Crystal  Method  Remark  Allen–Feldman thermal conductivity κ_AF at 300 K [W m⁻¹ K⁻¹]  Thermal diffusivity coefficient at 300 K [mm²/s]
amorphous Hf40Ta23Te37 oxide  r2SCAN+rVV10  a learned potential made the glass; this method failed its lab check; its conductivities tend to be low  0.610  0.274
glassy SiAlMgSrON (18.6 at.% Si, 10.2 at.% Al, 10.2 at.% Mg, 5.3 at.% Sr, 31.2 at.% O and 24.5 at.% N)  r2SCAN+rVV10  a learned potential made the glass; this method failed its lab check; its conductivities tend to be low  1.02  0.470
amorphous In31Sn27Ga23Zn19 oxide  r2SCAN+rVV10  a learned potential made the glass; this method failed its lab check; its conductivities tend to be low  0.806  0.315
amorphous Ti62Zr38 oxide  r2SCAN+rVV10  a learned potential made the glass; this method failed its lab check; its conductivities tend to be low  1.13  0.432
amorphous Al87Ti13 oxide  r2SCAN+rVV10  a learned potential made the glass; this method failed its lab check; its conductivities tend to be low  1.48  0.594
glassy aluminum phosphorus boron oxide (Al₀.₄₉P₀.₃B₀.₂₁O₁.₈)  r2SCAN+rVV10  a learned potential made the glass; this method failed its lab check; its conductivities tend to be low  0.826  0.424
glassy SiAlON (28.4 at.% Si, 7.6 at.% Al, 55.7 at.% O and 8.3 at.% N)  r2SCAN+rVV10  a learned potential made the glass; the cells have voids; this method failed its lab check; its conductivities tend to be low  0.969  0.528
glassy aluminum yttrium zirconium oxide (Al₀.₅Y₀.₃₈Zr₀.₁₂O₁.₅₆)  r2SCAN+rVV10  a learned potential made the glass; this method failed its lab check; its conductivities tend to be low  1.01  0.426
glassy Se-As-Ge (42 at.% As and 13 at.% Ge, balance Se)  r2SCAN+rVV10  a learned potential made the glass; this method failed its lab check; its conductivities tend to be low  0.153  0.111
glassy SiCaON (31.2 at.% Si, 6 at.% Ca, 51.5 at.% O and 11.3 at.% N)  r2SCAN+rVV10  a learned potential made the glass; this method failed its lab check; its conductivities tend to be low  0.904  0.490
glassy silicon magnesium oxide (Si₀.₆₄Mg₀.₃₆O₁.₆₄)  r2SCAN+rVV10  a learned potential made the glass; this method failed its lab check; its conductivities tend to be low  0.975  0.483
glassy lanthanum titanium silicon oxide (La₀.₆Ti₀.₃₅Si₀.₀₅O₁.₇)  r2SCAN+rVV10  a learned potential made the glass; this method failed its lab check; its conductivities tend to be low  0.768  0.341
glassy ITZO (Zn:Sn:In = 64:31:5)  r2SCAN+rVV10  a learned potential made the glass; this method failed its lab check; its conductivities tend to be low  0.795  0.300
glassy silicon phosphorus aluminum oxide (Si₀.₆₇P₀.₂₃Al₀.₁O₂.₀₆₅)  r2SCAN+rVV10  a learned potential made the glass; the cells have voids; this method failed its lab check; its conductivities tend to be low  0.862  0.506
glassy silicon barium oxide (Si₀.₉₁Ba₀.₀₉O₁.₉₁)  r2SCAN+rVV10  a learned potential made the glass; this method failed its lab check; its conductivities tend to be low  0.835  0.495
glassy AlZrON (32.6 at.% Al, 8.7 at.% Zr, 44.1 at.% O and 14.7 at.% N)  r2SCAN+rVV10  a learned potential made the glass; this method failed its lab check; its conductivities tend to be low  1.26  0.515
glassy zirconium scandium tantalum magnesium oxide (Zr₀.₄₅Sc₀.₂₉Ta₀.₁₉Mg₀.₀₇O₁.₈₈)  r2SCAN+rVV10  a learned potential made the glass; this method failed its lab check; its conductivities tend to be low  1.01  0.395
glassy Ge-Te-Se-Sb (29 at.% Te, 27 at.% Se and 6 at.% Sb, balance Ge)  r2SCAN+rVV10  a learned potential made the glass; this method failed its lab check; its conductivities tend to be low  0.161  0.121
amorphous Zn69In24W7 oxide  r2SCAN+rVV10  a learned potential made the glass; this method failed its lab check; its conductivities tend to be low  0.726  0.278
glassy zinc gallium zirconium oxide (Zn₀.₅₆Ga₀.₂₉Zr₀.₁₅O₁.₂₉₅)  r2SCAN+rVV10  a learned potential made the glass; this method failed its lab check; its conductivities tend to be low  0.865  0.325
glassy hafnium aluminum oxide (Hf₀.₆₂Al₀.₃₈O₁.₈₁)  r2SCAN+rVV10  a learned potential made the glass; this method failed its lab check; its conductivities tend to be low  0.875  0.344
glassy C:H (43 at.% H, 1.752 g/cm3)  r2SCAN+rVV10  a learned potential made the glass; this method failed its lab check; its conductivities tend to be low  0.925  0.510
glassy silicon magnesium oxide (Si₀.₇₁Mg₀.₂₉O₁.₇₁)  r2SCAN+rVV10  a learned potential made the glass; this method failed its lab check; its conductivities tend to be low  0.990  0.506
glassy SiYON (32.5 at.% Si, 3.2 at.% Y, 53.4 at.% O and 10.9 at.% N)  r2SCAN+rVV10  a learned potential made the glass; this method failed its lab check; its conductivities tend to be low  0.905  0.507